| compound | theory | remark | DH_298 (bond dissociation enthalpy) [kJ mol⁻¹] | Gibbs free energy of reaction at 298 K and 1 bar [kJ mol⁻¹] | Gibbs free energy of reaction at 500 K and 1 bar [kJ mol⁻¹] | Gibbs free energy of reaction at 700 K and 1 bar [kJ mol⁻¹] |
|---|---|---|---|---|---|---|
| gas-phase reaction SiMe3(OtBu) → SiMe3 + OtBu | ωB97M-V//PBE0-D3(BJ) | not checked against measurements | 497.3 | 442 | 403 | 364 |